1. Sn2AgCu3S4Se2 (No. 1): DFT (PBEsol) formation energy referenced to the Cmc21 phases of Ag2SnS2Se and Cu2SnS2Se 1.846 meV atom⁻¹